Simulation summary

Q: What does rev-vdW-DF2 give for CH2C(C)C(C)CH2O adsorbed on Ru(0001)?
A: The smallest bond length between C of the adsorbate and Ru of the surface is 1.98 Å, the smallest bond length between O of the adsorbate and Ru of the surface is 2.16 Å, the r_max(C–C), adsorbate-internal bonds is 1.52 Å and the C–O bond length in the adsorbate is 1.47 Å.